TbPtSn in P-62m
functional: DFT (PBE)
volume per atom: 22 A^3/atom